Simulation summary

## Hf2Zr2C3N (R3m, No. 160)
PET-MAD-S 1.6 (machine-learned potential) results
elastic constant C44: 173.4 GPa

## K5AgTe3 (P-62m, No. 189), external pressure of 2 GPa
r2SCANh results
calculated smallest direct gap: 2.035 eV

## wurtzite ZnO (P63mc), at 10 GPa
PBE results
remark: doubtful
mean electronic relative permittivity: 5.149
experiment: ZnO (wurtzite, P63mc) at ambient pressure: electronic permittivity 3.72 (low temperature)

## InGa3PAs3 (Pm)
PBEsol results
remark: doubtful: the gap is so narrow that the bands may be crossed or inverted
calculated band gap: 0.1 eV

## W3Mn3Pt2 (P-6m2, No. 187), (11-20) plane strained biaxially by -3%
PBEsol results
lattice constant a: 5.397 Å
lattice constant c: 4.110 Å
density: 17.18 g/cm³
mean distance to the nearest neighbour: 2.552 Å
shortest distance from Mn to its first shell of neighbours: 2.506 Å
longest distance from Mn to its first shell of neighbours: 3.092 Å

## SnGe3Se4 (C2/m, No. 12)
r²SCAN results
formation energy: -0.2 eV/atom

## ZrTiSi2 (P21/m, No. 11), (010) plane strained biaxially by +1%
PBE results
longest distance from Si to its first shell of neighbours: 2.896 Å
strain normal to the (010) plane: -0.741 %

## Hf5Al2C3 (R-3m, No. 166), external pressure of 4 GPa
PBE results
density of states within about 0.2 eV of the Fermi level: 0.272 states/eV per atom